Computed values

## BeWN2 [P63mc]
DFT (r2SCAN) results
density ρ: 10.35 g/cm³
cohesive energy: 6.25 eV per atom

## RaO2 [I4/mmm]
r2SCAN+rVV10 results
volume: 17.8 Å³/atom

## CsSc$_{16}$Te$_{20}$ [P2/m, monoclinic]
r2SCAN+rVV10 results
density ρ: 5.22 g/cm³
E$_{compound}$ − E$_{competing}$ phases: 22 meV atom⁻¹
cohesive energy: 4.62 eV per atom
electronic density of states at the Fermi level N(E$_{F}$): 0.40 per eV per atom

## CuNiTi [I4mm, tetragonal], (103) slab, spin polarization neglected
DFT (r2SCAN) results
specific surface energy: 2.43 J/m²

## Bi$_{2}$Sr$_{9}$Te$_{6}$ [P2$_{1}$/c, monoclinic]
hybrid DFT (HSE06) results
calculated direct gap E$_{g}$^dir: 1.54 eV

## PtBr2F2 [Pmna]
rev-vdW-DF2 results
density ρ: 6.92 g/cm³
E$_{compound}$ − E$_{competing}$ phases: 23 meV atom⁻¹

## La$_{7}$O$_{12}$Y [P3m1, trigonal], (11$\bar{2}$0) slab
DFT (r2SCAN) results
specific surface energy: 1.15 J/m²

## KLi$_{2}$NbS$_{4}$ [I$\bar{4}$2m, tetragonal]
HSEsol results
volume: 23.0 Å³/atom